Task: estimate the r2SCAN with HSE06 band edges result for a Mo_Zr center in tetragonal ZrO₂.
Answer: highest thermodynamically stable charge state 2 e and lowest stable defect charge state -2 e

Task: estimate the r2SCAN meta-GGA result for Sc-doped tetragonal (P42/nmc) ZrO₂ with Sc on 6.25% of cation sites and compensating vacancies on 1.56% of O sites (clamped to the polar phase's (001) plane at -3% biaxial strain, in its own lowest orientation, one quasi-random Zr30Sc2O63 cell) (remark: not checked against measurements).
Answer: smallest pseudocubic lattice constant 4.919 Å, bpc (apc ≤ bpc ≤ cpc) 5.118 Å and max(apc, bpc, cpc) 5.243 Å

Task: estimate the DFT (PBEsol) result for rutile TiO2 with 1 Be for Ti and 1 O vacancy in 8 formula units (lowest arrangement found, stress-free, space group P1, the ideal rutile cell's axes a ≤ b) (remark: the same calculation in r2SCAN+rVV10 missed its lab check; the cell is polar, so this may be a frozen ferroelectric's response; undoped rutile TiO2 comes out much too soft).
Answer: frequency of the a-polarised soft phonon 100 cm^-1, soft-mode frequency along the b axis 99 cm^-1, soft-mode frequency along the c axis 145 cm^-1, Δε_soft/ε_ion along a 0.14, soft-mode fraction of the ionic dielectric constant along b 0.12 and relative contribution of the soft mode to the lattice dielectric constant along c 0.39

Task: estimate the TASK on r2SCAN geometries result for GaN (P63mc) with Te on 2.78% of the N sites (1.2×10²¹ cm⁻³) (periodic array of neutral dopants, at the undoped r2SCAN lattice, no spin-orbit coupling) (remark: not checked against measurements).
Answer: v_doped/v_undoped (band velocity at the Fermi surface, supercell folding corrected) 0.97, unfolded spectral weight at the Fermi wave vector kF 84 %, tellurium admixture in the band at the Fermi energy 0.5 % and projected weight of the undoped band on the atom to be replaced, at the Fermi surface 1.8 %